Computed values

Crystal  Space group  System  Functional  Remark  Result
4H-CSi  -  P–vacancy defect pair (PC–VSi), on the hexagonal site of Si and the quasi-cubic site of C, net spin 0 μB at charge -1 and 1 μB at charge -2, in a metastable form at charge -2  DD-r2SCAN + one-dimensional multiphonon theory with HSE06 coupling  the same atoms are lower as another defect; a lower electronic state was found; such values missed their lab check badly, and real capture can be far faster  electron trapping cross-section at 300 K, direct multiphonon mechanism, trap charge -1 before capture 2.8e-17 cm²
homogeneous gas reaction in which SiCl(CH3)3 and AlH3 swap ligands to yield SiHCl(CH3)2 and AlH2(CH3)  -  -  r2SCAN-D4//ωB97X-D3(BJ)  not checked against measurements  298 K activation enthalpy for the singlet channel measured from the separated-reactant asymptote 76.7 kJ mol⁻¹
amorphous InGaZnO4 of low density (4.75 g/cm³)  -  nearest metal to an H on metal at an O vacancy holding two H (charge 0)  HSE06 on r2SCAN geometries  such values missed their lab check; a learned potential made the glass  max abs(C_Q) of ⁷¹Ga for 6 sites with Ga as that atom 38.8 MHz; standard deviation (1σ) of the magnitude of the ⁷¹Ga quadrupolar coupling constant C_Q over 6 sites where that atom is Ga 9.9 MHz
Al  Fm-3m  Nb on Al's site at the intrinsic stacking fault on (111)  r2SCAN (VASP)  -  Bader charge on Nb at the site closest to the fault plane -0.3 e; minimum Nb–Al separation for the site nearest the fault plane 2.801 Å; off-center displacement of Nb at the site closest to the fault plane 0.08 Å; Bader charge of Nb far from the fault -0.4 e; shortest Nb–Al bond length far from the fault 2.815 Å; off-site shift Δr(Nb) at a site remote from the fault 0.00 Å
reaction AlH3(N(CH3)3)* → AlH2(N(CH3)3)* + H* on Al-terminated θ-CuAl2(001) precovered with 15.7 Al per nm²  -  1.46 nm² cell  rev-vdW-DF2  -  breaking Al-H bond distance at the TS 2.52 Å; rigid-slab imaginary frequency at the first-order saddle point, given as a positive number 246 cm⁻¹; zero-point energy correction to the forward activation energy -0.05 eV
B2CLaNi2  No. 139  r2SCAN structure  r2SCAN + Boltzmann transport with a constant mean free path  this method missed its lab check; a component's sign depends on the scattering that is assumed  ordinary R_H at 295 K (H ∥ a, low-field limit, negative if electron-like) -1.15 ×10⁻¹⁰ m³/C; low-field ordinary Hall coefficient R_H at 295 K for B ∥ c 0.065 ×10⁻¹⁰ m³/C; orientationally averaged weak-field ordinary Hall coefficient at 295 K -0.745 ×10⁻¹⁰ m³/C
coincidence interface of CoAl(110) with Si-terminated 3C-SiC(111)  -  matched at 8:11 surface cells, rotated by 12.4°, SiC strained by 3.1% and -3.3%  GGA-PBEsol  the same calculation in r2SCAN missed its lab check; an idealized interface; the interface was relaxed in a higher electronic state; its electronic or magnetic state is unsure  interfacial work of adhesion 3.94 J/m^2
amorphous Ga-Zn oxide (Ga:Zn = 1:5)  -  Zn atom (with a share of the trapped electrons; neighbours O at 2.05, 2.07 and 2.21 Å; nearest metal Zn at 2.50 Å; 2.33 Å from the defect) at interstitial H (charge -1; as a hydroxyl; nearest metals Zn at 2.3 Å, Zn at 2.4 Å, Ga at 2.5 Å, Zn at 2.5 Å and Zn at 2.6 Å)  r2SCAN ΔSCF  not checked against measurements; a learned potential made the glass; it may ionize in a larger cell; metals trap two of the electrons, and in HSE06 such forms are almost never as stable as charge +1; includes a lasting rearrangement of the glass; without the cell's charged background, about 0.2 eV higher per unit of positive charge  ΔE_B(Zn 2p) with respect to the pristine-film Zn average -0.07 eV
MgO  No. 225  H interstitial (H_i), charge +1, C3v symmetry, local vibrational mode: the highest of 2, mainly a stretch of O-H  r²SCAN  -  H→D isotope shift of the defect's harmonic vibrational frequency -934.6 cm⁻¹; harmonic H/D frequency ratio with the defect's H replaced by D 1.371; change in harmonic vibrational frequency on ¹⁸O labelling of one ¹⁶O lying 0.97 Å from the H of the defect -12.1 cm⁻¹
amorphous Si3N4 with 4.3 NH2 and 4.3 NH per nm²  -  reaction WF6 → WF5* + F* at a full inhibitor layer of acetylacetone (enol) (bound by Hacac + NH2* → C5H7O2* + NH3; 3.4 per nm²), 1.16 nm² cell, gas at 10 Pa  transition-state theory on rev-vdW-DF2//r2SCAN+rVV10  not checked against measurements; from a constrained structure, not a true saddle; its edge-sharing tetrahedra may be unusually reactive; one patch of a glass that a learned potential made; the slab has a lower form; with estimated vibrations  log k_b (base 10, backward reaction, s⁻¹) at 400 °C 6.3
the transition state of the gas-phase abstraction TaI5 + CH3 → TaI4 + CH3I  -  doublet path  ωB97X-D3(BJ)  -  interatomic distance R(Ta-I) of the cleaving bond 2.63 Å; bond order (Mayer) of the Ta–I bond undergoing cleavage 1.22; d(C–I) of the forming bond 2.81 Å; Mayer bond order of the forming C-I bond 0.25
diamond cubic Si  No. 227  As–Te defect pair (AsSi–TeSi), charge +1, atom: Te with 3 Si at 2.59 Å, part of the defect  HSE06 ΔSCF on r2SCAN geometries  such values missed their lab check, which had only other elements; one k-point can split like atoms by about 0.3 eV  Te 3d BE shift referenced to the tellurium-on-silicon defect with charge +2 -1.01 eV